Simulation summary

formula; symmetry; theory; density of states at the Fermi level [per eV per atom]
tetragonal AgGaAl; I4mm, tetragonal; r2SCAN meta-GGA; 0.36
tetragonal Ti2Co2PdAl5; P4/mbm, tetragonal; r2SCAN meta-GGA; 0.32
monoclinic Mg2Au3Ga2; C2/m, monoclinic; r2SCAN meta-GGA; 0.24
rhombohedral CaHf3TiSe8; R-3m, rhombohedral; r2SCAN+rVV10; 0.22
Ta2Nb3Ru3; R3m; r2SCAN meta-GGA; 0.36
orthorhombic La2NiCuZn4; Amm2, orthorhombic; r2SCAN meta-GGA; 0.35
tetragonal Gd5Ga3; P4/ncc, tetragonal; r2SCAN meta-GGA; 0.71
Ba2PtSi; R3m; r2SCAN+rVV10; 0.74
orthorhombic Ca2NiPdSn4; Amm2, orthorhombic; r2SCAN meta-GGA; 0.33
Hf2CuZn16; R3m; r2SCAN meta-GGA; 0.20
trigonal La2PBr2; P-3m1, trigonal; r2SCAN+rVV10; 0.33
MgZr3PdPt2In2; Amm2; r2SCAN meta-GGA; 0.42
orthorhombic Y5In3; Cmmm, orthorhombic; r2SCAN meta-GGA; 0.67
monoclinic WNi2Rh2; C2/m, monoclinic; r2SCAN meta-GGA; 1.15
YMg2Pd4Sn; R-3m; r2SCAN meta-GGA; 0.27
monoclinic Ni6AuZn2; C2/m, monoclinic; r2SCAN meta-GGA; 0.93
NbC; P63/mmc; r2SCAN meta-GGA; 0.37
Cr3IrB3; Cmcm; r2SCAN meta-GGA; 0.35
rhombohedral Sr4InGa2; R-3m, rhombohedral; r2SCAN meta-GGA; 0.47
monoclinic Y8PtCu2; C2/m, monoclinic; r2SCAN meta-GGA; 0.75
tetragonal Mg2Ir4In2B; I4/mmm, tetragonal; r2SCAN meta-GGA; 0.25
rhombohedral KAmSe2; R-3m, rhombohedral; r2SCAN+rVV10; 0.63
monoclinic Mn2AuI8; C2/m, monoclinic; r2SCAN+U+rVV10; 0.20
tetragonal ordered CaIn0.8Al0.2; P4/mmm, tetragonal; r2SCAN meta-GGA; 0.43
hexagonal Y2CSb; P63/mmc, hexagonal; r2SCAN meta-GGA; 0.28
Pt3Au2In8; Cmmm; r2SCAN meta-GGA; 0.32
orthorhombic Sr2Pd5Cu5; Pmmm, orthorhombic; r2SCAN meta-GGA; 0.24
hexagonal ErNiIn; P-62m, hexagonal; r2SCAN meta-GGA; 0.83
rhombohedral Ca2AgZn16; R3m, rhombohedral; r2SCAN meta-GGA; 0.29
monoclinic CaNiCu11; C2/m, monoclinic; r2SCAN meta-GGA; 0.36
ZrTi2Sb3; Pmc21; r2SCAN meta-GGA; 0.39
monoclinic ordered CaIrIn1.5Ga0.5; Cm, monoclinic; r2SCAN meta-GGA; 0.50